Within PBE, a (10-10)-oriented film of Pd1 Te2 (≈10 Å thick, Te → S substitution at the outermost Te sites) is found to have a WF of 5.38 eV. The (100) surface of AuTlSe2 (space group I-4m2) (5.5 Å film) was studied in PBEsol (remark: doubtful: the cells may differ in a second way, such as a distortion that only some of them made, so their differences needn't come from the stated change), where its WF equals 4.88 eV. A neutral Te monovacancy (next to 3 Ta) in Ta1 Te4 Ti1 (space group P-3m1, trigonal) (cell size N_atoms = 24) was studied in vdW-DF-C09, where its average DOS within approximately ±0.4 eV of the Fermi level equals 0.581 states/eV per atom. Within PBE, In2Ga3AlP6 (space group Pm) is found to have a theoretical bandgap energy of 1.05 eV. Within PBE+D3(BJ), WMo2Re2S10 (space group Cm) is found to have a lattice constant a of 12.14 Å, a b-axis lattice constant of 3.101 Å, a lattice constant c of 14.31 Å, a ρ_calc of 6.825 g/cm^3, a ⟨dNN⟩ of 2.380 Å and a conventional unit cell angle β of 105.3 degrees. Within PBEsol, the (111) surface of L12 Au3Cu (4.6 Å thick film) is found to have a WF of 5.25 eV. The (010) surface of PtPdSi2 (space group Pmc21) (12.0 Å film) was studied in PBEsol, where its surface energy per unit area equals 2.25 J m⁻². The (10-10) surface of Co1 Zn1 (space group P6/mmm, hexagonal) (15.5 Å thick film) was studied in revPBE, where its net spin moment equals 0.67 μB/atom.